First-principles data

[TM] orthorhombic Zn2AgMg5 (space group Fmmm, #69), neutral interstitial O atom (O(i)), 32-atom cell, from the pure elements (remark: doubtful: it includes the strain energy of another functional's geometry): ΔEf = -3.71 eV
[HSE06] monoclinic AgMg5CaSr (space group Pm, #6) (remark: doubtful: it includes the strain energy of another functional's geometry): E_f = -0.08 eV atom⁻¹
[MS-B86bl] tetragonal Ru3Nb2Y (space group P4/mmm, #123), neutral Nb self-interstitial (Nb(i)), 24-atom cell: average DOS within approximately ±0.4 eV of the Fermi level = 0.754 states/eV per atom
[r2SCAN] cubic NbCa6O8 (space group Fm-3m, #225), neutral O self-interstitial (O(i)), 30-atom cell: average DOS within approximately ±0.4 eV of the Fermi level = 0.000 states/eV per atom